According to HSE06 ΔSCF on r2SCAN geometries, an In atom (with a share of the trapped electrons; neighbours O at 2.16, 2.22, 2.26, 2.26 and 2.34 Å; nearest metal Zn at 3.12 Å; 5.85 Å from the defect) at interstitial H (charge -1; as a hydroxyl; nearest metals In at 2.6 Å, In at 2.7 Å, In at 2.8 Å, In at 2.9 Å and In at 2.9 Å) in amorphous In-Zn oxide (In:Zn = 5:1) (remark: not checked against measurements; a learned potential made the glass; it may ionize in a larger cell; metals trap two of the electrons, and in HSE06 such forms are almost never as stable as charge +1; includes a lasting rearrangement of the glass; without the cell's charged background, about 0.2 eV higher per unit of positive charge) has a core-level In 3d binding-energy shift (relative to its element's mean in the defect-free film) of -0.65 eV.
At the RPBE//rev-vdW-DF2 level, the dissociation of adsorbed Hacac into adsorbed acac and H on Pt(111) (Hacac: acetylacetone (enol), acac: acetylacetonate) (remark: not checked against measurements) shows a reaction energy (each species adsorbed separately) of 0.30 eV.
At the r2SCAN+rVV10 level, indium-doped wurtzite Al0.83Sc0.17N (2.08% of cation sites) (stress-free, one quasi-random Al39Sc8InN48 cell, uniform polarization reversal through the layered hexagonal structure) (remark: not checked against measurements) shows a switching barrier of 162.3 meV per formula unit, an energy of the reversed state relative to the start, with the dopants left in place of 1.5 meV per formula unit and a spontaneous polarization (half the charge switched along c) of 124.1 μC/cm².
According to LAK on r2SCAN geometries, an O atom (neighbours Ga at 1.95 Å (which has 4 O), Zn at 2.08 Å (4 O), In at 2.12 Å (6 O), In at 2.27 Å (6 O); 2.77 Å from the defect) at an O vacancy holding two H (charge 0; as two H on metals; the missing O was bonded to 2 In, 1 Ga and 1 Zn; nearest metals Zn at 1.9 Å, In at 2.2 Å, Ga at 2.3 Å, In at 2.6 Å and Zn at 3.1 Å) in amorphous oxide with a metal composition of In:Ga:Zn = 2:1:2 (remark: such values missed their lab check; a learned potential made the glass; includes a lasting rearrangement of the glass; the sign means little, as η is near 1) has a quadrupole coupling C_Q of ¹⁷O of -2.80 MHz and a field-gradient asymmetry η of 0.90.
According to r2SCAN with semicore states, an O atom (bonded to 1 In, 1 Ga and 1 Zn at 1.81 to 2.04 Å) in amorphous oxide with a metal composition of In:Ga:Zn = 2:1:1 (defect-free, quenched sample 5) (remark: such values missed their lab check; a learned potential made the glass) has a quadrupole coupling C_Q of ¹⁷O of 4.01 MHz.
According to optB88-vdW//rev-vdW-DF2, the reaction SiBr2* → SiBr* + Br* on Si-terminated C54-TiSi2(111) (remark: the same calculation in rev-vdW-DF2 missed its lab check) has an activation barrier from the adsorbed reactant of 0.50 eV and an energy of the transition state relative to the gas-phase reactant of -1.49 eV.
According to PBE0-D3(BJ)/SMD//B3LYP-D4, the wet-etch step in which HCl in water breaks the Ge-O bond of the GeO2 cluster model Ge(OGeH3)(OH)2-OGeH3 (3 further explicit waters, etchant at 1 mol/L, its parts already together, associative path) (remark: this method missed its lab check) has a Gibbs energy of the reactant complex relative to the separated reactants (25 °C) of 2.7 kJ/mol, a Gibbs energy of the first transition state relative to the separated reactants (Ge-Cl forms and H transfer, 25 °C) of 16.6 kJ/mol, a Gibbs energy of the intermediate relative to the separated reactants (adduct, 25 °C) of 15.1 kJ/mol, a Gibbs energy of the second transition state relative to the separated reactants (Ge-O breaks, 25 °C) of 25.8 kJ/mol and a Gibbs energy of the product complex relative to the separated reactants (25 °C) of 8.9 kJ/mol.
At the r2SCAN+rVV10//rev-vdW-DF2 level, SiClF3/RuSi(110) (CsCl-type, Ru/Si-terminated) (remark: the same calculation in rev-vdW-DF2 missed its lab check on binding energies) shows a harmonic free energy of adsorption at 10 Pa (200 °C) of 0.82 eV, a harmonic free energy of adsorption at 10 Pa (300 °C) of 1.05 eV and a harmonic free energy of adsorption at 10 Pa (400 °C) of 1.27 eV.
At the r2SCAN+rVV10 level, a free-standing (110) film of 6 cation layers cut from tetragonal (P42/nmc) HfO2 (indexed on a 3.6 × 3.6 × 5.2 Å cell, with 2 HF taken up on each face per 26 Å² cell) (remark: not checked against measurements; it may have no barrier to the lower form; sensitive to the arrangement of H; only metastable) shows a magnitude of the difference between its faces' vacuum levels of 0.00 eV.
At the rev-vdW-DF2 on r2SCAN+rVV10 geometries level, the reaction Si-O + H2O → Si-OH + H-O of one molecule with one Si-O bond in porous OSG (SiCOH) network of composition Si27C18O45H54 with three Si atoms for every two methyl groups (at one 1.61 Å bond picked for a low transition state, with the attacked Si bonded to 4 O, and the leaving O to 2 Si at an angle of 133° to the bond) (remark: the same calculation in r2SCAN+rVV10 missed its lab check on reaction energies; the glass is a bond-switching model) shows a reaction energy (from the free gas and the empty glass, negative if favourable) of -0.18 eV.
According to RPBE//r2SCAN+rVV10, the reaction GeH4(g) → GeH3* + H* (dissociative adsorption) at the two atoms of one dimer (bare Ge and bare Ge) on clean Si(001)-2×1 (2.36 nm² cell) (remark: not checked against measurements) has an adsorption energy before reaction (negative if bound) of 0.11 eV and a reaction energy (from the separated reactants to the product) of -1.07 eV.
According to optB88-vdW//rev-vdW-DF2, adsorbed H atom on CO-precovered Ir(111), CO precoverage 5.6 × 10¹⁴ cm⁻² (1.61 nm² cell) (remark: the same calculation in rev-vdW-DF2 missed its lab check on clean surfaces; the clean surface's cell may differ in width) has a change in adsorption energy from the clean surface (positive if weaker) of 0.05 eV.
According to HSE06, V_O–F complex near the a-HfO2/a-InGaZn4O7 interface (1.8 Å into the amorphous HfO2 from interface 1) (remark: one site in one model; shallow levels aren't counted) has a stable charge across the gap of amorphous InGaZn4O7 of 1 e.
According to LDA on r2SCAN+rVV10 geometries, a shorted capacitor of wurtzite Al0.67Sc0.33N (0001) between Al(111) electrodes (12 cation planes thick, ordered alloy with zigzag chains of the rarer cation, fcc Al strained to fit the film, abrupt single-domain model) (remark: the same calculation in HSE06 missed its lab check; an electrode reconstructed) has an electron barrier (interface that the polarization points away from) of 0.63 eV, an electron barrier (interface that the polarization points toward) of 0.79 eV, a hole barrier (interface that the polarization points away from) of 2.15 eV and a hole barrier (interface that the polarization points toward) of 2.00 eV.
At the r2SCAN on r2SCAN+rVV10 geometries level, a C atom (in C4H10Ga; bonded to 3 H and C; C-C 1.53 Å) of reacted GaEt3 (split into C4H10Ga (on W) and C2H5 (on W)) on bare W(110) (coverage 0.88 per nm²) (remark: other products may be lower; a charge-transfer final state, so the main line may lie higher) shows a Bader charge of C (with the core hole, counting its charge) of -1.10 e and an adsorbate's gain of Bader electrons with the core hole (which overstates the charge transfer) of 0.58.
According to harmonic transition-state theory on optB88-vdW//rev-vdW-DF2, the reaction chd* → cyclo[CH2CHCHCHCHCH]* + H* on Ru(0001) precovered with 9.8 O per nm² (1.02 nm² cell, chd: 1,3-cyclohexadiene) (remark: the same calculation in rev-vdW-DF2 missed its lab check on clean surfaces' barriers; the layer rearranges into a higher form than its reference, and a lower one may exist) has a log10 of the forward rate constant in s⁻¹ (200 °C) of 10.1, a log10 of the forward rate constant in s⁻¹ (300 °C) of 10.7 and a log10 of the forward rate constant in s⁻¹ (400 °C) of 11.1.